DFT results

Calculations on a free-standing (-111) film of 6 cation layers cut from monoclinic (P21/c) Hf0.5Zr0.5O2 (Hf and Zr in alternate planes, bare, doped with 1 Si for Hf per 44 Å² cell, dopants in the middle layers) with LDA on r²SCAN+rVV10 geometries (remark: not checked against measurements) yield a solution energy with α-cristobalite consumed and monoclinic HfO$_2$ released of 1.948 eV per Si and an absolute change on doping in the vacuum-level difference between the two faces of 0.39 eV.